Compound  Space group  Case  Functional  Volume [Å³ per atom]
Co4ZrTaSi4  Cmmm  +0.8% biaxial strain in the (001) plane  r2SCAN meta-GGA  13.0
Ra2AsI  R-3m  -3% [11-20] uniaxial strain  PET-MAD-S 1.6 (machine-learned potential)  46.7
AgBO2  C2/m  -  rev-vdW-DF2  12.4
ZnBiCl  Cmcm  -  HSE06+D3(BJ)  27.2
BiSb3SeTe5  Pm  -  rVV10  33.7
SnPd6Ta  P4/mmm  -  DFT (PBEsol)  15.3
SrCaPd2Si2  P4mm  -  r2SCAN meta-GGA  21.7
InSnRbBr4Cl2  C2  -0.8% (001) biaxial strain  r2SCAN meta-GGA  37.2